1. oxygen vacancy in amorphous In–Ga–Zn–O (In:Ga:Zn = 4:1:1), E_F at CBM, ½O2 as reference state, 174-atom structure no. 7: HSE06 (relaxed in HSE06) (remark: a learned potential made the glass; not checked against measurements; the highest saddle's energy is only estimated) ΔE_f(min) + ΔE_m(long-range) for charge state +2 3.16 eV
2. (0001)-oriented 4H-SiC whose topmost Si atoms each carry one chemisorbed H, reaction Si-H* + MoO2Cl2 → Si-Cl* + MoHO2Cl, lateral cell area 0.98 nm², under 10 Pa of gas: transition-state theory on HSE06-D3(BJ)//r2SCAN+rVV10 (remark: r2SCAN+rVV10 missed its lab check on sticking probabilities; on the hexagonally stacked one of this polytype's two terraces; with estimated vibrations) log10 of the site-normalised net rate (s⁻¹) at 150 °C, parallel reactions not considered -13.2, log10 of the site-normalised net rate (s⁻¹) at 250 °C, parallel reactions not considered -10.8, log10 of the site-normalised net rate (s⁻¹) at 350 °C, parallel reactions not considered -9.2, log10 of the site-normalised net rate (s⁻¹) at 450 °C, parallel reactions not considered -8.0
3. 1T-palladium ditelluride, r2SCAN-relaxed structure: PBEsol + Boltzmann transport with a constant mean free path (remark: not checked against measurements; without dispersion, so weakly bound layers or chains may lie too far apart) three-axis average of the transverse orbital MR at a field-mean free path product of 100 T nm 2.1 %, three-axis average of the transverse orbital MR at a field-mean free path product of 1000 T nm 56 %, longitudinal orbital MR (three-axis average, field × mean free path = 100 T nm) 1.6 %, longitudinal orbital MR (three-axis average, field × mean free path = 1000 T nm) 42 %
4. indium gallium oxide (amorphous, 3 In per 1 Ga), In atom (bonded to 6 O; 3.04 Å from the defect) at interstitial H (charge -1; as H on metal; nearest metals In at 1.8 Å, In at 2.2 Å, In at 2.5 Å, In at 3.0 Å and In at 3.1 Å): HSE06 on r2SCAN geometries (remark: such values missed their lab check, which had only other elements; a learned potential made the glass; usually not the lowest form at this charge) ¹¹⁵In nuclear quadrupole coupling constant (C_Q) 192 MHz
5. aqueous cleavage of the Si-O bond of Si(OSiH3)F2-OSiH3 (a cluster model of SiO2) by water (helped by acetic acid), 1 M etchant, 3 more waters treated explicitly, associative channel: B3LYP-D4/C-PCM (remark: this method missed its lab check) free-energy increase ΔG at 25 °C between the two states identified by ωB97M-V as setting the barrier 40.1 kJ/mol
6. diffusion of the pair of substitutional Ge and a vacancy on Si sites along the Σ19 (331)[1-10] symmetric tilt grain boundary in diamond-cubic Si, defect charge 0: DFT-HSE06 (remark: not checked against measurements; not relaxed in its magnetic state) migration activation energy E_a,m parallel to [1-10] 1.61 eV, migration activation energy E_a,m parallel to [11-6] 2.14 eV, excess migration barrier over bulk for the easiest direction 1.00 eV, migration barrier in the easiest direction minus the bulk's, plus the segregation energy -0.13 eV
7. clean (0001) facet of Ru, reaction Ta(NMe2)5 → C10H29N5Ta* + H* (by C-H scission; Ta(NMe2)5 = pentakis(dimethylamido)tantalum) at a full inhibitor layer of (dimethylamino)trimethylsilane (bound by SiMe3(NMe2) → SiC5H14N* + ½ H2; 1.9 per nm²), lateral cell area 1.57 nm², under 10 Pa of gas: transition-state theory on rev-vdW-DF2//r2SCAN+rVV10 (remark: not checked against measurements; an unconfirmed saddle; the inhibitors move aside, over an unknown barrier; with estimated vibrations) Arrhenius activation energy for reaction from the adsorbed state (250 °C) 0.60 eV, decadic logarithm of the rate coefficient in s⁻¹ for reaction out of the adsorbed state at 250 °C 3.8, log10 γ (γ = reaction probability per collision) at 250 °C -12.7
8. FeB-type YPt in Pnma, No. 62, r²SCAN geometry, b < c < a setting: DFT-PBEsol ρλ along the a axis at constant λ 14.7 ×10⁻¹⁶ Ω m², b-axis ρ₀λ figure of merit in the constant-mean-free-path approximation 13.1 ×10⁻¹⁶ Ω m², ρλ along the c axis at constant λ 23.8 ×10⁻¹⁶ Ω m², product of bulk resistivity and electron mean free path ρ_0λ (constant λ, conductivity averaged over directions) 16.1 ×10⁻¹⁶ Ω m²
9. S substituting for Si at the coherent interface of C54 TiSi2(001) with O-terminated α-quartz SiO2(0001), one solute atom per 0.59 nm², matched at 1:1 surface cells, rotated by 0.1°, SiO2 strained by -2.9% and -3.4%, with a the shortest axis and c the longest: RPBE (remark: not checked against measurements; an idealized interface, with no sites tried inside the SiO2) impurity segregation energy at the most favourable site with respect to a substitutional lattice site in bulk TiSi2 (negative = exothermic) -0.87 eV
10. Si(OEt)4 adsorbed on hydroxylated monoclinic HfO2(-111), with 2.3 terminal OH, 2.3 bridging OH and 2.3 H2O per nm², coverage 0.76 per nm², intact: RPBE-D3//r2SCAN+rVV10 (remark: not checked against measurements) adsorption energy (negative if bound) -1.15 eV
11. alpha-quartz SiO2 in P3221, C on O's site, charge -1, spin 1/2, about C1 symmetry, nucleus: Si with 3 O at 1.64 to 1.65 Å and 1 C at 1.74 Å, 1.74 Å from the atom with the most spin: PBEsol on HSE06 geometries (remark: the isotropic part lacks core polarization) A_iso(²⁹Si) 43.9 MHz, ²⁹Si anisotropic HFCC A_aniso (A∥ = A_iso + 2A_aniso) -3.73 MHz
12. fluorite calcium difluoride, substitutional Na impurity at the Ca site: DFT-HSE06 (remark: a lower state may be missing; not checked against measurements) FWHM at room temperature of the luminescence from electron capture by a centre of charge 0 1.15 eV
13. a C dangling bond (backed by three Si) near the interface of SiO2 on the polar faces of 4H-SiC (model 3), 0.8 Å into the 4H-SiC from interface 2, the C face, (000-1), of 4H-SiC against SiO2, total charge 0, reaction: C• + H2 → C-H + H: DFT-HSE06 (remark: one path at one site in one model; this method missed its lab check) E_IS − E(DB⁰) − E(H2, gas) 0.26 eV, energy of the transition state with respect to the neutral dangling bond plus free H2 0.85 eV, final-state energy on the reaction path, measured from the unreacted neutral dangling bond and isolated H2 0.30 eV, total-energy change from separated reactants to separated products 0.15 eV
14. uncharged aqueous species [Cu(CHN4)(H2O)2], T-shaped, singlet, ligand bound by 1 ring N; ligand, in any protonation state: tetrazolate: B3LYP-D4/C-PCM with no outer waters (remark: a structure keeps a stray imaginary mode) O-H bond distance (most positive H) 0.972 Å, zero point energy E_ZP 222.1 kJ/mol, CN(Cu) 3
15. an isolated pair of neutral C and Au atoms, lowest electronic state found: scalar-relativistic r2SCAN highest occupied molecular orbital energy at a separation of 1.1 Å -4.10 eV, highest occupied molecular orbital energy at a separation of 1.2 Å -4.29 eV, highest occupied molecular orbital energy at a separation of 1.3 Å -4.50 eV, highest occupied molecular orbital energy at a separation of 1.4 Å -4.71 eV, highest occupied molecular orbital energy at a separation of 1.5 Å -4.92 eV, highest occupied molecular orbital energy at a separation of 1.6 Å -5.12 eV
16. gas-phase reaction YF → Y + F: a collision-limit estimate on ωB97M(2)//PBE0-D3(BJ) (remark: not checked against measurements) upper-limit estimate of log10(k_∞ / s⁻¹) at T = 200 °C -59.0, upper-limit estimate of log10(k_∞ / s⁻¹) at T = 300 °C -46.0, upper-limit estimate of log10(k_∞ / s⁻¹) at T = 400 °C -36.8
17. dissociative electron attachment to gas-phase ZrO2 yielding ZrO⁻ + O: r2SCAN-D4//ωB97X-D3(BJ) (remark: not checked against measurements) E_th (thermochemical, 0 K) 5.55 eV
18. the gas-phase reaction GaMeCl2 → GaMeCl + Cl: a collision-limit estimate on PBE0-D3(BJ) (remark: not checked against measurements) upper-limit estimate of log10(k_∞ / s⁻¹) at T = 200 °C -29.6, upper-limit estimate of log10(k_∞ / s⁻¹) at T = 300 °C -21.5, upper-limit estimate of log10(k_∞ / s⁻¹) at T = 400 °C -15.8
19. reaction Ti(CH3)(Cp)* → Ti(CH3)* + (Cp)* on Si-terminated C49-TiSi2(021) (axes a < c < b): harmonic transition-state theory on RPBE//rev-vdW-DF2 (remark: a much lower path may exist; DFT didn't follow the whole path) base-10 logarithm of the forward reaction rate constant in s⁻¹ at 200 °C -1.8, base-10 logarithm of the forward reaction rate constant in s⁻¹ at 300 °C 1.0, base-10 logarithm of the forward reaction rate constant in s⁻¹ at 400 °C 2.9, log10 of the reverse rate constant in s⁻¹ at 300 °C, per site at unit coverages 9.7
20. hexagonal lanthanum sesquioxide, defect pair of a La vacancy defect and a substitutional N impurity at the O site, charge +1, spin 1/2, on the O site with 4 La at a mean 2.39 Å, about C1 symmetry, nucleus: La with 7 O at 2.35 to 2.68 Å and 1 N at 3.24 Å, 3.24 Å from the atom with the most spin: DD-PBE0 on HSE06 geometries Voronoi spin population of the atom 0.004 electrons
21. amorphous InGaZnO_x (In/Ga/Zn molar ratio 1/3/2), Zn atom (neighbours O at 1.88, 1.95, 2.03 and 2.05 Å; nearest metal Zn at 2.79 Å; 4.51 Å from the defect) at an O vacancy (charge +1; the missing O was bonded to 3 Ga; nearest metals Ga at 1.7 Å, Ga at 1.7 Å, Zn at 3.1 Å, Ga at 3.3 Å and Zn at 3.3 Å): DFT-r2SCAN (remark: a learned potential made the glass; this form is never the stable one in HSE06) site-projected s spin magnetisation (PAW sphere) 0.002 electrons, p-orbital spin population in the atom's PAW sphere 0.003 electrons, local d spin magnetization in the PAW sphere 0.003 electrons
22. amorphous TiO2 with 4.1 OH per nm², reaction C4H12NOSi* + H2O → C4H13NOSi + OH* at a full inhibitor layer of bis(dimethylamino)dimethylsilane (bound by SiMe2(NMe2)2 + H* → SiC4H12N* + C2H7N; 2.0 per nm²), 1.46 nm² cell, gas at 10 Pa: transition-state theory on HSE06-D3(BJ)//r2SCAN+rVV10 (remark: r2SCAN+rVV10 missed its lab check on layers' densities and losses; a higher saddle may lie on the way; one patch of a glass that a learned potential made; the loss may only thin the layer) log10 of the site-normalised net rate (s⁻¹) at 150 °C, parallel reactions not considered -6.8, log10 of the site-normalised net rate (s⁻¹) at 250 °C, parallel reactions not considered -5.5, log10 of the site-normalised net rate (s⁻¹) at 350 °C, parallel reactions not considered -4.6, log10 of the site-normalised net rate (s⁻¹) at 450 °C, parallel reactions not considered -3.9
23. gas-phase dissociative electron attachment e⁻ + ZrF3(NMe2) → ZrF3 + NMe2⁻: r2SCAN-D4//ωB97X-D3(BJ) (remark: not checked against measurements) E_th (thermochemical, 0 K) 3.28 eV
24. pseudomorphically strained Pb thin film on an adsorbate-free ZrN(100) substrate: DFT-PBEsol (remark: the same calculation in r2SCAN+rVV10 missed its lab check on wetting; the program warned about an electronic state) monolayer binding energy per adatom, relative to atoms in vacuum, for the first ML (> 0 if bound) 3.28 eV
25. Si(nPr)Cl3 adsorbed on amorphous Al2O3 with 7.2 OH per nm², non-dissociative adsorption, θ = 0.90 nm⁻²: RPBE-D3//r2SCAN+rVV10 (remark: not checked against measurements; one small patch, and a learned potential made the glass; the surface is metastable, as it has a lower form; at best metastable, as a reacted form is lower in r2SCAN+rVV10; a bond of the surface opens) adsorption energy (negative if bound) -0.63 eV
26. gas-phase reaction GaCl2(NC4H8) → GaCl2 + NC4H8, NC4H8: pyrrolidino: a collision-limit estimate on r2SCAN-D4//PBE0-D3(BJ) (remark: not checked against measurements) upper-limit estimate of log10(k_∞ / s⁻¹) at T = 200 °C -10.7, upper-limit estimate of log10(k_∞ / s⁻¹) at T = 300 °C -5.4, upper-limit estimate of log10(k_∞ / s⁻¹) at T = 400 °C -1.6
27. gaseous GeH2(NH2)2, name: diaminogermane: r2SCAN-D4//ωB97X-D3(BJ) (remark: not checked against measurements) vertical ionisation energy (VIE) 9.10 eV, IE_ad 8.32 eV
28. GaN (wurtzite), Sc content 16.7% of cation sites, (0001) layer under equibiaxial strain of +2%, one Ga40Sc8N48 special quasi-random cell, domain-wall-free polarity inversion through the h-BN-like layered structure: DFT-PBEsol spontaneous polarization P_s (half the switched charge along c) 117.5 μC/cm2
29. amorphous In-Ga-Zn oxide (In:Ga:Zn = 3:1:1), O atom (bonded to 4 In at 2.14 to 2.21 Å), defect-free, quenched sample 4: r2SCAN with semicore states (remark: such values missed their lab check; a learned potential made the glass) ¹⁷O NMR quadrupolar coupling parameter C_Q 2.19 MHz
30. amorphous InGaZnO4, O atom (bonded to 1 In and 3 Zn; 3.14 Å from the defect) at interstitial H (charge -1; as a hydroxyl; nearest metals Zn at 2.5 Å, Zn at 2.5 Å, Ga at 2.7 Å, In at 2.9 Å and Ga at 3.0 Å): LAK on r2SCAN geometries (remark: such values missed their lab check; a learned potential made the glass; it may ionize in a larger cell; metals trap two of the electrons, and in HSE06 such forms are almost never as stable as charge +1) ¹⁷O NMR quadrupolar coupling parameter C_Q 2.38 MHz
31. aqueous cleavage of the Ge-Ge bond of GeH2(GeH3)-GeH3 (a cluster model of germanium) by F⁻ with NH4⁺, direct reaction with 1 M pre-associated etchant without forming an adduct, 3 extra explicit solvent waters: B3LYP-D4/C-PCM (remark: this method missed its lab check; ωB97M-V's barriers for Ge and SiGe are far above those from measured etch rates) free-energy increase ΔG at 25 °C between the two states identified by ωB97M-V as setting the barrier 161.7 kJ/mol
32. SiF3CH3* → CH3* + SiF3* on Mo(110): r2SCAN+rVV10//rev-vdW-DF2 (remark: the same calculation in rev-vdW-DF2 missed its lab check; the saddle is mainly another motion than the bond's breaking) energy barrier for the surface reaction from the adsorbed initial state 0.33 eV, transition-state energy referenced to the vapour-phase reactant -0.12 eV